First-principles data

crystal	space group	system	functional	remark	maximum zone-center phonon frequency (no LO-TO splitting) [1/cm]
Pb2Sn2HgS5	Cm	+1.5% biaxial strain in the (010) plane, other dimensions held	MACE-MPA-0 (machine-learned potential)	without LO-TO splitting	337